{"compound": "Nb4Pd", "space_group": "Fmmm", "method": "PET-OMAD-S (machine-learned potential)", "lowest optical phonon at the zone centre (negative if imaginary) [cm⁻¹]": 38.83}
{"compound": "TaNbRu3", "space_group": "Cmcm", "method": "DFT (LDA)", "density of states within about 0.2 eV of the Fermi level [states/eV per atom]": 0.695}
{"compound": "PNO2F6", "space_group": "Cmmm", "system": "at 1 GPa", "method": "HSE06+D3", "remark": "without LO-TO splitting", "highest zone-center phonon [cm⁻¹]": 2609}
{"compound": "Pb2CuO4", "space_group": "I4/mmm", "method": "DFT-PBEsol", "volume [Å³ per atom]": 13}